We ran r2SCAN on the calcium palladium silicide CaPd₄Si₂ (space group P4₂/mnm) (remark: metallic, and in good metals electrons carry most of the heat) and found that its Wiedemann–Franz electronic thermal conductivity at room temperature is 33 W m⁻¹ K⁻¹, its ratio of bulk to shear moduli (K/G) is 2.99, its v_l is 5.20 km s⁻¹, its v_t is 2.50 km s⁻¹, its average elastic wave velocity v_m is 2.81 km s⁻¹, its Debye temperature θ_D is 330 K and its κ_L,min is 0.88 W m⁻¹ K⁻¹. We ran r2SCAN+rVV10 on the yttrium indium selenide YIn₃Se₄ (space group R3̄m) and found that its shortest In–Se bond length is 2.80 Å and its shortest Y–Se bond length is 2.86 Å. We ran r2SCAN on CaIrGa₃Al intermetallic (space group Pmma) and found that its Ca 3d PDOS at E_F (states/eV/Ca atom) is 0.17, its Ir 5d PDOS at E_F (states/eV/Ir atom) is 0.20, its Ga 4s PDOS at E_F (states/eV/Ga atom) is 0.017, its Ga 4p PDOS at E_F (states/eV/Ga atom) is 0.21 and its Al 3p PDOS at E_F (states/eV/Al atom) is 0.11. When the cesium potassium thallium fluoride Cs₃KTl₂F₉ (space group P3̄m1) is calculated with r2SCAN, the theoretical E_g^SOC is 0.00 eV. We ran r2SCAN on Cu₂SiSe₃ (space group Cc) and found that its C44 is 28.1 GPa, its C55 is 26.0 GPa, its C66 is 35.1 GPa, its C15 is 10.7 GPa, its C25 is -11.4 GPa and its C35 is -0.8 GPa. We ran r2SCAN on the barium nickel silicide BaNi₂Si (space group Pmmn) and found that its bulk modulus B is 70 GPa. When the yttrium nickel zinc boride YNi₃ZnB (space group P6/mmm) is calculated with r2SCAN, the hyperbolic bandwidth is 0.00 eV and the average interband dielectric loss factor ε″ over the 800–2500 nm band is 38. When SrYMg₄ intermetallic (space group F4̄3m) is calculated with r2SCAN, the Sr 4d PDOS at E_F (states/eV/Sr atom) is 0.81 and the Y 4d PDOS at E_F (states/eV/Y atom) is 1.42. We ran r2SCAN+rVV10 on Ca3LaSe4 (space group Cmmm) and found that its bulk resistivity times mean free path along the axis where the product is largest is 36.3 ×10⁻¹⁶ Ω m². We ran r2SCAN on the magnesium zirconium indium nitride MgZr₄InN₂ (space group P6̄m2) and found that its shortest Zr–N bond length is 2.26 Å, its shortest Zr–In bond length is 3.13 Å and its shortest Mg–Zr bond length is 3.24 Å. We ran r2SCAN on FeTiTe (space group F-43m) and found that its energy separation ΔE to the next valence band is 0.00 eV. When La5Mg4Ag4 (space group I4/m) is calculated with r2SCAN, the σ_abs/V for a small spherical nanoparticle in water at λ = 400–700 nm is 24 μm²/μm³ and the σ_abs/V for a small spherical nanoparticle in water at λ = 700–1350 nm is 5.2 μm²/μm³. We ran r2SCAN on Sr₂PdAg₂ intermetallic (space group C2/m) and found that its average Bader volume per Sr atom is 21.2 Å³, its average Bader volume per Pd atom is 28.7 Å³ and its average Bader volume per Ag atom is 31.8 Å³. When the francium potassium selenide FrKSe₅ (space group Cm) is calculated with r2SCAN+rVV10, the average Bader volume per Fr atom is 41.2 Å³, the average Bader volume per K atom is 22.3 Å³ and the average Bader volume per Se atom is 32.4 Å³. We ran r2SCAN on NbPd₉Cu₂ intermetallic (space group P4/mmm) and found that its magnitude of the Cu quadrupole coupling constant is 1.06 MHz and its highest nuclear quadrupole resonance frequency of copper is 0.530 MHz. We ran r2SCAN on La2CoAg (space group Amm2) and found that its V_zz(Co) is 3.92 ×10²¹ V/m², its EFG asymmetry parameter η at the Co site is 0.02, its magnitude of the Co quadrupole coupling constant is 39.8 MHz, its highest nuclear quadrupole resonance frequency of cobalt is 8.53 MHz, its V_zz(Ag) is -11.6 ×10²¹ V/m² and its EFG asymmetry parameter η at the Ag site is 0.37. We ran r2SCAN on Ca₂ZnIn₅ intermetallic (space group I4/mmm) and found that its bulk resistivity times mean free path along the axis where the product is largest is 13.1 ×10⁻¹⁶ Ω m². We ran r2SCAN on the calcium rhodium carbide Ca₄Rh₃C₅ (space group C2/m) and found that its average Bader volume per Ca atom is 13.8 Å³, its average Bader volume per Rh atom is 24.3 Å³ and its average Bader volume per C atom is 15.0 Å³. We ran r2SCAN on ScRhAl₂ intermetallic (space group Cmcm) and found that its CIELAB lightness L* is 77, its a* value is 3, its b* coordinate in CIELAB colour space is 4 and its C* (CIELAB color) is 5. We ran r2SCAN+rVV10 on S₅I₂O₁₈ (space group C2/c) and found that its average Bader volume per S atom is 3.9 Å³, its average Bader volume per I atom is 23.4 Å³ and its average Bader volume per O atom is 15.5 Å³. When the strontium copper cadmium antimonide Sr₃Cu₂Cd₂Sb₄ (space group P3̄m1) is calculated with r2SCAN+rVV10, the V_zz(Cu) is 7.02 ×10²¹ V/m², the EFG asymmetry parameter η at the Cu site is 0.00, the magnitude of the Cu quadrupole coupling constant is 37.3 MHz, the highest nuclear quadrupole resonance frequency of copper is 18.7 MHz, the V_zz(Cd) is 2.97 ×10²¹ V/m² and the EFG asymmetry parameter η at the Cd site is 0.00. We ran r2SCAN+rVV10 on C₂H₈NO₅P (space group P2₁/c) and found that its theoretical smallest direct band-gap energy E_g,dir is 5.66 eV. When Sr₂FeSbO₆ (space group Fm3̄m) is calculated with r2SCAN, the Néel point is 62 K, the magnetic transition temperature (MFA) is 140 K, the T_CW is -346 K, the magnon bandwidth is 27 meV, the maximum spin-wave velocity is 16 km s⁻¹ and the magnon velocity (minimum) is 4.6 km s⁻¹. As measured, Sr2FeSbO6 (perovskite) has a Néel temperature of 36 K. When RaCoO₂Cl (space group Cmcm) is calculated with r2SCAN+U, the volume is 22.1 Å³/atom.